Simulation summary

Calculations on GaCaSrGeN [No. 11] with DFT (r2SCAN) yield an electrons per atom (filled shells, Ga 4s) of 1.0, a band centre from the valence band top (filled shells, Ga 4s) of -7.34 eV, an electrons per atom (filled shells, Ga 4p) of 1.9, a band centre from the valence band top (filled shells, Ga 4p) of -3.81 eV, an electrons per atom (filled shells, Ge 4s) of 1.4 and a band centre from the valence band top (filled shells, Ge 4s) of -8.21 eV.
Calculations on AgCuZr4 [No. 123] with DFT (r2SCAN) yield an electrons per atom (filled shells, Zr 4d) of 3.1, a band centre from the Fermi level (filled shells, Zr 4d) of -1.64 eV, an electrons per atom (filled shells, Cu 3d) of 9.7, a band centre from the Fermi level (filled shells, Cu 3d) of -3.47 eV, an electrons per atom (filled shells, Ag 4d) of 9.7 and a band centre from the Fermi level (filled shells, Ag 4d) of -5.45 eV.
With r2SCAN+rVV10, we obtain for C16H10F8I2O3S [No. 2] an electrons per atom (filled shells, C 2p) of 2.5, a band centre from the valence band top (filled shells, C 2p) of -5.69 eV, an electrons per atom (filled shells, H 1s) of 0.6, a band centre from the valence band top (filled shells, H 1s) of -5.78 eV, an electrons per atom (filled shells, O 2p) of 4.7 and a band centre from the valence band top (filled shells, O 2p) of -4.61 eV.
Calculations on Ca2Ir5SnSi2 [P4/mbm] with DFT (r2SCAN) yield an electrons per atom (filled shells, Si 3p) of 2.8 and a band centre from the Fermi level (filled shells, Si 3p) of -4.85 eV.